Crystal & System & Theory & Remark & Harm. freq. [1/cm] \\
\hline
α-cristobalite SiO2(101) with 4.9 single silanols per nm² & band of the rock of CH3 bonded to C (mixed with the skeletal bend at N bonded to two C and Hf; Hf-N stretch of N bonded to two C and Hf; the 6th highest in wavenumber of 7 such; one mode per cell) at the reacting site after the step O-H* + Hf(NEt2)4 → O-Hf(NEt2)3* + HNEt2, 1.6 nm² cell & rev-vdW-DF2 & such values missed their lab check in r2SCAN+rVV10; the product may have lower forms & 546 \\